DFT (r2SCAN) run on CdBeSe2 (Cm) (remark: signs depend on the cell's orientation) finished: piezoelectric coefficient d31 = -0.2 pC/N, piezoelectric coefficient d32 = -0.1 pC/N, piezoelectric coefficient d33 = 0.0 pC/N, piezoelectric coefficient d35 = -2.3 pC/N
r2SCAN and HSE06 run on Cu1 O6 W1 Zn2 (P1) (remark: signs depend on the cell's orientation) finished: piezoelectric coefficient d11 = 13.1 pC/N, piezoelectric coefficient d12 = -3.3 pC/N, piezoelectric coefficient d13 = -31.2 pC/N, piezoelectric coefficient d14 = -0.6 pC/N, piezoelectric coefficient d15 = 7.4 pC/N, piezoelectric coefficient d16 = 0.2 pC/N
DFT (r2SCAN) run on Al2 S14 Si1 Y6 (P3) (remark: signs depend on the cell's orientation) finished: piezoelectric coefficient d11 = -0.2 pC/N, piezoelectric coefficient d14 = -0.2 pC/N, piezoelectric coefficient d15 = -3.9 pC/N, piezoelectric coefficient d22 = -0.7 pC/N, piezoelectric coefficient d31 = -20.5 pC/N, piezoelectric coefficient d33 = 53.8 pC/N
r2SCAN+rVV10 and r2SCAN run on CuMgInTe3 (Cm) (remark: signs depend on the cell's orientation) finished: piezoelectric coefficient d31 = 0.6 pC/N, piezoelectric coefficient d32 = 0.8 pC/N, piezoelectric coefficient d33 = -1.4 pC/N, piezoelectric coefficient d35 = -1.2 pC/N
DFT (r2SCAN) run on BIBO (bismuth triborate) (remark: signs depend on the cell's orientation) finished: piezoelectric coefficient d34 = -44.0 pC/N, piezoelectric coefficient d36 = -9.3 pC/N
DFT (r2SCAN) run on magnesium aluminate (P3m1) (remark: signs depend on the cell's orientation) finished: piezoelectric coefficient d15 = -0.3 pC/N, piezoelectric coefficient d22 = -0.4 pC/N, piezoelectric coefficient d31 = -0.1 pC/N, piezoelectric coefficient d33 = 0.3 pC/N